Within MACE-MPA-0 (machine-learned potential), beta-tritin tetranitride is found to have a V/N of 17 Å3/atom.